Simulation summary

DFT (PBEsol) gives ScNbC2 (space group R-3m) (on the lattice of TiNbC2) a phonon-induced electrical resistivity parallel to the basal plane at 300 K of 13.36 μΩ cm, a phonon contribution to the c-axis resistivity at 300 K of 11.80 μΩ cm, an electron-phonon coupling parameter of 0.178 and an electronic mean free path at T = 300 K of 22.20 nm. DFT (r2SCAN) predicts that Al₂AgZr₂ (space group #127) has a phonon-induced electrical resistivity parallel to the basal plane at 300 K of 65.36 μΩ cm, a phonon contribution to the c-axis resistivity at 300 K of 31.82 μΩ cm, an electron-phonon coupling parameter of 0.276 and an electronic mean free path at T = 300 K of 7.027 nm. DFT (r2SCAN) predicts that OsScLa (space group #129) has a phonon-induced electrical resistivity parallel to the basal plane at 300 K of 52.02 μΩ cm, a phonon contribution to the c-axis resistivity at 300 K of 36.59 μΩ cm, an electron-phonon coupling parameter of 0.367 and an electronic mean free path at T = 300 K of 4.886 nm. DFT (r2SCAN) predicts that LaLiAuAg (space group R3m) has a phonon-induced electrical resistivity parallel to the basal plane at 300 K of 106.1 μΩ cm, a phonon contribution to the c-axis resistivity at 300 K of 171.9 μΩ cm, an electron-phonon coupling parameter of 0.997 and an electronic mean free path at T = 300 K of 1.785 nm. DFT (r2SCAN) predicts that TiNbAl (space group P63/mmc) has a phonon-induced electrical resistivity parallel to the basal plane at 300 K of 32.42 μΩ cm, a phonon contribution to the c-axis resistivity at 300 K of 20.55 μΩ cm, an electron-phonon coupling parameter of 0.241 and an electronic mean free path at T = 300 K of 8.243 nm. DFT (r2SCAN) gives InZr₄N₂S (space group #187) (at the lattice parameters of Zr₄InC₂S) a phonon-induced electrical resistivity parallel to the basal plane at 300 K of 31.38 μΩ cm, a phonon contribution to the c-axis resistivity at 300 K of 105.7 μΩ cm, an electron-phonon coupling parameter of 0.507 and an electronic mean free path at T = 300 K of 4.824 nm. DFT (r2SCAN) gives MoTi₂ZrGe₂ (space group #99) a phonon-induced electrical resistivity parallel to the basal plane at 300 K of 21.50 μΩ cm, a phonon contribution to the c-axis resistivity at 300 K of 62.01 μΩ cm, an electron-phonon coupling parameter of 0.329 and an electronic mean free path at T = 300 K of 5.260 nm. DFT (r2SCAN) predicts that Au₂Pt₃ (space group #164) has a phonon-induced electrical resistivity parallel to the basal plane at 300 K of 10.37 μΩ cm, a phonon contribution to the c-axis resistivity at 300 K of 13.63 μΩ cm, an electron-phonon coupling parameter of 0.445 and an electronic mean free path at T = 300 K of 7.226 nm. DFT (r2SCAN) predicts that AlTi₂C (space group #166) has a phonon-induced electrical resistivity parallel to the basal plane at 300 K of 10.66 μΩ cm, a phonon contribution to the c-axis resistivity at 300 K of 51.45 μΩ cm, an electron-phonon coupling parameter of 0.190 and an electronic mean free path at T = 300 K of 12.85 nm. Experiment gives AlTi2C (P63/mmc) a resistivity of 40 μΩ cm (ceramic) and a resistivity of 23 μΩ cm (300 K). DFT (PBEsol) gives YAgAs (space group P63/mmc) (on the lattice of YPdAs) a phonon-induced electrical resistivity parallel to the basal plane at 300 K of 61.93 μΩ cm, a phonon contribution to the c-axis resistivity at 300 K of 39.36 μΩ cm, an electron-phonon coupling parameter of 0.645 and an electronic mean free path at T = 300 K of 3.061 nm. DFT (r2SCAN) predicts that rhombohedral perovskite CuLaO₃ (uniaxial strain ∥ [0001]: -2.4%) has a phonon-induced electrical resistivity parallel to the basal plane at 300 K of 28.70 μΩ cm, a phonon contribution to the c-axis resistivity at 300 K of 27.55 μΩ cm, an electron-phonon coupling parameter of 0.399 and an electronic mean free path at T = 300 K of 6.378 nm. DFT (r2SCAN) predicts that GaHf₂As₃ (space group #115) has a phonon-induced electrical resistivity parallel to the basal plane at 300 K of 22.04 μΩ cm, a phonon contribution to the c-axis resistivity at 300 K of 98.59 μΩ cm, an electron-phonon coupling parameter of 0.472 and an electronic mean free path at T = 300 K of 7.208 nm.